crystal; space group; method; calculated bandgap [eV]
In2GaAlN4; R3m; HSE06; 1.6